AlTi3N2 (space group #194) / r²SCAN / superconducting temperature at other mu star (0.10): 5.7 K / superconducting temperature at other mu star (0.16): 1.8 K
Mg3Ni2Ga (space group #227) / r²SCAN / superconducting temperature at other mu star (0.10): 0.00 K / superconducting temperature at other mu star (0.16): 0.00 K
ScPdGa (space group #62) / r²SCAN / superconducting temperature at other mu star (0.10): 2.2 K / superconducting temperature at other mu star (0.16): 0.98 K
Nb2CTeS (space group P3m1) / r²SCAN / superconducting temperature at other mu star (0.10): 2.1 K / superconducting temperature at other mu star (0.16): 0.56 K
Hf2ZrN (space group Cmmm) / r²SCAN / superconducting temperature at other mu star (0.10): 0.00 K / superconducting temperature at other mu star (0.16): 0.00 K
L12 ScIr3 (space group Pm-3m) / PBEsol with spin–orbit coupling / superconducting temperature at other mu star (0.10): 6.3 K / superconducting temperature at other mu star (0.16): 3.3 K
MgPt5As (space group #123) / PBEsol with spin–orbit coupling / superconducting temperature at other mu star (0.10): 0.00 K / superconducting temperature at other mu star (0.16): 0.00 K
TiGeSb (space group #129) / r²SCAN / superconducting temperature at other mu star (0.10): 0.32 K / superconducting temperature at other mu star (0.16): 0.00 K